{"compound": "Au2PaSn", "space_group": "P6_3/mmc", "method": "r2SCAN", "bulk modulus [GPa]": 114}
{"compound": "Mg5ZrTa2N8", "space_group": "C2/m", "method": "r2SCAN", "bulk modulus [GPa]": 200}
{"compound": "Ir4OsPtSb6Ta3Y3", "space_group": "Pmm2", "method": "r2SCAN", "bulk modulus [GPa]": 150}
{"compound": "CuIn4Pd3", "space_group": "Im-3m", "method": "r2SCAN", "bulk modulus [GPa]": 125}
{"compound": "thallous molybdate", "space_group": "C2", "method": "r2SCAN+U", "bulk modulus [GPa]": 22}
{"compound": "BaSi5Zn", "space_group": "Pnma", "method": "r2SCAN", "bulk modulus [GPa]": 72}
{"compound": "NiPt3S4", "space_group": "P4_2/m", "method": "r2SCAN", "bulk modulus [GPa]": 157}
{"compound": "Br3InMg", "space_group": "Pnma", "method": "r2SCAN+rVV10", "bulk modulus [GPa]": 21}
{"compound": "HfOs2 Laves phase", "method": "r2SCAN", "bulk modulus [GPa]": 290}
{"compound": "Be3MgTe4", "space_group": "I-42m", "method": "r2SCAN", "bulk modulus [GPa]": 53}
{"compound": "half-Heusler MgPtSb", "space_group": "F-43m", "method": "r2SCAN", "bulk modulus [GPa]": 105}
{"compound": "Cd2SSe3", "space_group": "Pm", "method": "r2SCAN+rVV10", "bulk modulus [GPa]": 61}
{"compound": "silicon ditelluride", "space_group": "I4_1/acd", "method": "r2SCAN", "bulk modulus [GPa]": 11}
{"compound": "C4Na5S2", "space_group": "Cmcm", "system": "no spin", "method": "r2SCAN", "bulk modulus [GPa]": 62}
{"compound": "As2MoS2Sc2", "space_group": "R3m", "method": "r2SCAN", "bulk modulus [GPa]": 36}
{"compound": "TiTaMo", "space_group": "C2/m", "method": "r2SCAN", "bulk modulus [GPa]": 190}
{"compound": "AlO3Ti", "space_group": "C2", "method": "r2SCAN+U", "bulk modulus [GPa]": 222}
{"compound": "SmMoO3", "space_group": "R-3", "method": "r2SCAN+U", "bulk modulus [GPa]": 157}
{"compound": "AsGeLiMgMn2", "space_group": "P4/nmm", "method": "r2SCAN", "bulk modulus [GPa]": 56}
{"compound": "Hg2In4MnSn2", "space_group": "P2/m", "method": "r2SCAN", "bulk modulus [GPa]": 46}
{"compound": "AgCsRbTaTe4", "space_group": "P-1", "method": "r2SCAN+rVV10", "bulk modulus [GPa]": 17}
{"compound": "BaPb2", "space_group": "P63/mmc", "method": "r2SCAN", "bulk modulus [GPa]": 31}
{"compound": "Be3CrN4", "space_group": "P-43m", "method": "r2SCAN", "bulk modulus [GPa]": 209}
{"compound": "SnMo4Tc2Se8", "space_group": "P-1", "method": "r2SCAN+rVV10", "bulk modulus [GPa]": 74}
{"compound": "Ca2NNd2O3", "space_group": "R-3m", "method": "r2SCAN", "bulk modulus [GPa]": 127}
{"compound": "V7SbO20", "space_group": "P4/n", "method": "r2SCAN+rVV10", "bulk modulus [GPa]": 49}
{"compound": "IrSb2", "space_group": "P2_1/c", "method": "r2SCAN+rVV10", "bulk modulus [GPa]": 134}
{"compound": "La3AgIn2Se8", "space_group": "I-42d", "method": "r2SCAN", "bulk modulus [GPa]": 47}
{"compound": "HfO8V3", "space_group": "Pc", "method": "r2SCAN+U", "bulk modulus [GPa]": 187}
{"compound": "CaGa2Rh3", "space_group": "P6/mmm", "method": "r2SCAN", "bulk modulus [GPa]": 141}
{"compound": "BeGeP2Se2Zn2", "space_group": "P-4m2", "method": "r2SCAN", "bulk modulus [GPa]": 78}
{"compound": "HfOs2Si", "space_group": "Fm-3m", "method": "r2SCAN", "bulk modulus [GPa]": 273}